Crystal; Space group; Case; Method; Remark; Result
Sc2TeO6; P321; holes; HSE06 + SOC; The holes are so heavy that they may hop rather than move in bands, which the calculation assumes; "maximum PF/τ at 300 K 6.0 ×10¹⁰ W/(m K² s); maximum PF/τ at 600 K 7.8 ×10¹⁰ W/(m K² s); maximum PF/τ at 900 K 8.5 ×10¹⁰ W/(m K² s)"
trigonal CaTaSbO6; P-31c, #163; -; r2SCAN; -; average energy of the polar longitudinal-optic modes 69 meV
rhombohedral Ca2Pd3O8 (calcium palladium oxide); R-3m, #166; -; r2SCAN; -; "convex hull distance ΔE_hull 0.0 meV per atom; atomisation energy per atom 4.45 eV/atom; volumetric mass density 5.24 g/cm^3"
tetragonal Ba5Sb2OSe; P4/mmm, #123; -; r2SCAN + SOC; The undoped crystal's own electrons and holes change the coefficient by 10 μV/K or more up to 10¹⁸ per cm³ at 900 K, and the second set's often at heavier doping and lower temperature too. Those values hang on the gap, and on giving electrons and holes the same relaxation time. r2SCAN usually makes a gap too narrow. HSE06 gives these bands a gap of 0.94 eV; "S (undoped, τ ∝ 1/DOS, 600 K) -157 μV K⁻¹; S (undoped, τ ∝ 1/DOS, 900 K) -99 μV K⁻¹"
Hf3Te2; I4/mmm; at 300 K; r2SCAN+rVV10; "metallic, and in good metals electrons carry most of the heat; the lattice part leaves out scattering by electrons, so may be too high"; "electronic thermal conductivity at 300 K from the Wiedemann–Franz law (r2SCAN) 12 W/mK; κ_lat 8.1 W/mK; isotopically pure lattice thermal conductivity 8.3 W/mK; lattice thermal conductivity of a polycrystal with 100 nm grains 5.0 W/mK; phonon thermal diffusivity Dph 5.0 mm²/s; volumetric specific heat at constant volume 1.62 MJ/(m³ K); Cv-weighted anharmonic phonon linewidth as % of frequency 0.62"
Ag2TeF6; P42/mnm; holes; HSE06 + SOC; -; "Seebeck coefficient S at T = 300 K and doping concentration 1e+18 cm⁻³ 687 μV K⁻¹; Seebeck coefficient S at T = 300 K and doping concentration 1e+19 cm⁻³ 488 μV K⁻¹; Seebeck coefficient S at T = 300 K and doping concentration 1e+20 cm⁻³ 289 μV K⁻¹; Seebeck coefficient S at T = 300 K and doping concentration 1e+21 cm⁻³ 92 μV K⁻¹"
monoclinic KNa3WO5 (potassium sodium tungsten oxide); C2/m, #12; -; r2SCAN; -; "Fröhlich α (electrons) 9.49; αh 12.1; average energy of the polar longitudinal-optic modes 48 meV"
rhombohedral KH3F4; R-3c, #167; hole carriers; r2SCAN + SOC; The holes are so heavy that they may hop rather than move in bands, which the calculation assumes; "Seebeck coefficient S at T = 600 K and doping concentration 1e+18 cm⁻³ 941 μV K⁻¹; Seebeck coefficient S at T = 600 K and doping concentration 1e+19 cm⁻³ 743 μV K⁻¹; Seebeck coefficient S at T = 600 K and doping concentration 1e+20 cm⁻³ 544 μV K⁻¹; Seebeck coefficient S at T = 600 K and doping concentration 1e+21 cm⁻³ 346 μV K⁻¹"
tetragonal AgCuIn2Se4 (silver copper indium selenide); I-4, #82; n-type carriers; r2SCAN + SOC; The undoped crystal's own electrons and holes change the coefficient by 10 μV/K or more up to 10¹⁸ per cm³ at 600 K and up to 10¹⁹ at 900 K, and the second set's often at heavier doping and lower temperature too. Those values hang on the gap, and on giving electrons and holes the same relaxation time. r2SCAN usually makes a gap too narrow. HSE06 gives these bands a gap of 0.77 eV; "maximum PF/τ at 300 K 0.62 ×10¹⁰ W/(m K² s); maximum PF/τ at 600 K 2.1 ×10¹⁰ W/(m K² s); maximum PF/τ at 900 K 4.4 ×10¹⁰ W/(m K² s)"
tetragonal ZnMnGa4S8 (zinc manganese gallium sulfide); P-4, #81; -; r2SCAN; -; "Zn-projected ⟨ωph⟩ 143 cm^-1; Mn-projected ⟨ωph⟩ 168 cm^-1; Ga-projected ⟨ωph⟩ 183 cm^-1; S-projected ⟨ωph⟩ 265 cm^-1"
triclinic In(SeO3)(OH); P-1, #2; -; r2SCAN; -; "rms displacement of Se along the a axis at 298 K 0.086 Å; rms displacement u_rms of Se along [010] at T = 298 K 0.097 Å; u_rms of Se along c at 298 K 0.098 Å; rms displacement of O along the a axis at 298 K 0.100 Å; rms displacement u_rms of O along [010] at T = 298 K 0.126 Å; u_rms of O along c at 298 K 0.127 Å"
B4TeO8; C2/c; -; r2SCAN; -; "average on-site harmonic force constant for boron 502 N/m; average on-site harmonic force constant for tellurium 359 N/m; average on-site harmonic force constant for oxygen 406 N/m"
monoclinic vanadium tetraphosphide; C2/c, #15; at T = 600 K; r2SCAN; -; "median heat-carrier speed in the most thermally conductive direction 3.3 km/s; median lifetime of phonons carrying heat along the best-conducting direction 7.0 ps"
hexagonal NdCdGa intermetallic; P-62m, #189; hole carriers; r2SCAN + SOC; The undoped crystal's own electrons and holes change the coefficient by 10 μV/K or more up to 10²⁰ per cm³ at 300 K, up to 10²¹ at 600 K and up to 10²¹ at 900 K, and the second set's often at heavier doping and lower temperature too. Those values, of which some even have their sign reversed, hang on the overlap, and on giving electrons and holes the same relaxation time. r2SCAN can close a real gap. In the DFT code and without spin-orbit coupling, HSE06 gives these bands no gap; "Seebeck coefficient S at T = 600 K and doping concentration 1e+18 cm⁻³ -28 μV K⁻¹; Seebeck coefficient S at T = 600 K and doping concentration 1e+19 cm⁻³ -28 μV K⁻¹; Seebeck coefficient S at T = 600 K and doping concentration 1e+20 cm⁻³ -24 μV K⁻¹; Seebeck coefficient S at T = 600 K and doping concentration 1e+21 cm⁻³ 45 μV K⁻¹"
rhombohedral NaTlO2 (sodium thallium oxide); R-3m, #166; -; r2SCAN; -; "rms atomic displacement of sodium per Cartesian direction at 298 K 0.109 Å; rms atomic displacement of thallium per Cartesian direction at 298 K 0.076 Å; rms atomic displacement of oxygen per Cartesian direction at 298 K 0.089 Å"
hexagonal ScAuSi (scandium gold silicide); P-6m2, #187; n-type carriers; r2SCAN + SOC; The undoped crystal's own electrons and holes change the coefficient by 10 μV/K or more up to 10²¹ per cm³ at 300 K, up to 10²¹ at 600 K and up to 10²¹ at 900 K, and the second set's often at heavier doping and lower temperature too. Those values, of which some even have their sign reversed, hang on the overlap, and on giving electrons and holes the same relaxation time. r2SCAN can close a real gap. HSE06 gives these bands no gap; "Seebeck coefficient S at T = 900 K and doping concentration 1e+18 cm⁻³ 10 μV K⁻¹; Seebeck coefficient S at T = 900 K and doping concentration 1e+19 cm⁻³ 10 μV K⁻¹; Seebeck coefficient S at T = 900 K and doping concentration 1e+20 cm⁻³ 7 μV K⁻¹; Seebeck coefficient S at T = 900 K and doping concentration 1e+21 cm⁻³ -18 μV K⁻¹"
orthorhombic Zn2SnGeN4; Pmn21, #31; -; r2SCAN; -; "max. EO coefficient rij 1.08 pm/V; maximum n³r 17.4 pm/V; maximum electro-optic figure of merit n³r/ε (ε along the field) 1.48 pm/V"
Ba4CeMn3O12; R-3m; -; r2SCAN+U; -; "average on-site harmonic force constant for barium 83 N/m; average on-site harmonic force constant for cerium 340 N/m; average on-site harmonic force constant for manganese 454 N/m; average on-site harmonic force constant for oxygen 170 N/m"
tetragonal PdPt2Zn3 intermetallic; P4/mmm, #123; -; PBEsol + SOC; -; "electrical resistivity along the a axis at 300 K 4.4 μΩ·cm; resistivity ρc at T = 300 K 3.1 μΩ·cm"
monoclinic Sr2Sn3O8 (strontium tin oxide); C2/m, #12; at T = 600 K; r2SCAN; -; "phonon frequency below which 50% of the heat is carried 59 cm^-1; phonon frequency below which 90% of the heat is carried 145 cm^-1"
monoclinic SrAlTaO5 (strontium aluminum tantalum oxide); C2/c, #15; -; r2SCAN; -; "vibrational frequency with the highest IR intensity 567 cm^-1; intensity of the strongest infrared line 1674 km/mol; ΣI_IR 8960 km/mol; wavenumber of the highest-lying longitudinal polar phonon 865 cm^-1"
tetragonal TiSn2O6 (titanium tin oxide); P42/mnm, #136; at T = 300 K; r2SCAN; -; "κ_lat 19 W/mK; isotopically pure lattice thermal conductivity 19 W/mK; lattice thermal conductivity of a polycrystal with 100 nm grains 11 W/mK; phonon thermal diffusivity Dph 7.0 mm²/s; volumetric specific heat at constant volume 2.67 MJ/(m³ K); Cv-weighted anharmonic phonon linewidth as % of frequency 1.4"
GaAlS3; Cc; -; r2SCAN; -; "maximum longitudinal piezoelectric modulus e 0.13 C/m²; maximum longitudinal piezoelectric coefficient d33* 2.7 pC/N; highest shear-mode piezoelectric charge coefficient 6.4 pC/N; absolute value of the hydrostatic piezoelectric modulus dh 4.8 pC/N; longitudinal g_max 41.2 mV m/N; square of the maximum thickness-mode electromechanical coupling factor 0.5 %"
triclinic hafnium titanate; P-1, #2; -; r2SCAN; -; "hole effective mass in the Fröhlich model 2.1 mₑ; electron effective mass in the Fröhlich model 6.3 mₑ"
K2HAsO4·6H2O; Cc; -; r2SCAN; -; "vibrational frequency with the highest IR intensity 3224 cm^-1; intensity of the strongest infrared line 3491 km/mol; ΣI_IR 24424 km/mol; wavenumber of the highest-lying longitudinal polar phonon 3579 cm^-1"
monoclinic IrBiAs (iridium bismuth arsenide); P21/c, #14; -; HSE06 + SOC; -; "thermopower S (undoped, T = 300 K) 120 μV K⁻¹; thermopower S (undoped, T = 600 K) 69 μV K⁻¹; thermopower S (undoped, T = 900 K) 35 μV K⁻¹"
orthorhombic NaGe2N3; Cmc21, #36; n-type carriers; r2SCAN + SOC; -; "Seebeck coefficient S at T = 600 K and doping concentration 1e+18 cm⁻³ -421 μV K⁻¹; Seebeck coefficient S at T = 600 K and doping concentration 1e+19 cm⁻³ -230 μV K⁻¹; Seebeck coefficient S at T = 600 K and doping concentration 1e+20 cm⁻³ -80 μV K⁻¹"
tetragonal MgBeSn2As4 (magnesium beryllium tin arsenide); I-4, #82; -; HSE06 + SOC; -; "intrinsic charge-carrier density (ni, 600 K) 2.2e+14 per cm³; intrinsic charge-carrier density (ni, 900 K) 2.6e+16 per cm³"
triclinic Hf7TiO16 (hafnium titanium oxide); P1, #1; -; r2SCAN; -; "maximum thickness-shear-mode (TSM) coupling coefficient k² 18.6 %; largest effective transverse piezoelectric coefficient of a clamped film 4.10 C/m²; maximum piezoelectric energy-harvesting figure of merit (FOM) 60.0 GPa"
monoclinic Cu2SiSe3; Cc, #9; -; r2SCAN; -; "rms displacement of Se along the a axis at 298 K 0.095 Å; rms displacement u_rms of Se along [010] at T = 298 K 0.095 Å; u_rms of Se along c at 298 K 0.100 Å"
tetragonal PtTiO4 (platinum titanium oxide); I41md, #109; hole carriers; r2SCAN + SOC; The undoped crystal's own electrons and holes change the coefficient by 10 μV/K or more up to 10¹⁹ per cm³ at 900 K, and the second set's often at heavier doping and lower temperature too. Those values hang on the gap, and on giving electrons and holes the same relaxation time. r2SCAN usually makes a gap too narrow. HSE06 gives these bands a gap of 2.34 eV; "maximum PF/τ at 300 K 11 ×10¹⁰ W/(m K² s); maximum PF/τ at 600 K 21 ×10¹⁰ W/(m K² s); maximum PF/τ at 900 K 26 ×10¹⁰ W/(m K² s)"
tetragonal Ca4GeSe5; I4, #79; -; r2SCAN+rVV10; -; "phonon cutoff frequency 259 cm^-1; zone-center wavenumber νLO of the highest longitudinal mode 259 cm^-1; average phonon wavenumber 145 cm^-1; Debye temperature from the mean phonon frequency 277 K; largest frequency gap in the phonon band structure 0 cm^-1; zero-point energy 26.9 meV per atom"